First-principles data

GdCoC (P4_2/mmc) / r2SCAN (remark: not an altermagnet) / spin polarisation of a current along its best direction 0.00 % / largest altermagnetic splitting 0.00 eV / mean altermagnetic splitting 0.000 eV
K2Cu(CO3)2 (Fdd2) / r2SCAN / net moment 0.1 μB/atom
RhAg8 (I4/mmm), (301) face / r2SCAN / surface energy 1.0 J/m2
YTh3As4 (Pm-3m) / r2SCAN / energy of formation -1.7 eV/atom